Calculated properties

CsNa$_2$As (R3m, No. 160)
functional: r²SCAN
density: 2.839 g/cm³
mean distance to the nearest neighbour: 3.103 Å
lattice constant a: 5.095 Å
lattice constant c: 19.81 Å
mean distance from the As site to its 6 nearest neighbours: 2.987 Å